Computed values

Crystal, Space group, Case, Theory, Remark, Result
NaGaO2, R-3m, neutral O vacancy, HSE06 hybrid DFT, -, ΔM_tot per vacancy 0.00 Bohr magnetons
Sc5ZrN4, C2/m, (100) surface, r2SCAN meta-GGA, "on (100), next to Sc", r2SCAN E_act for NH3_ads dissociation 0.63 eV; r2SCAN final-state (FS) energy of NH3 split into neighbouring adsorbates -2.53 eV; NH3 dissociation TS energy (r2SCAN) -0.135 eV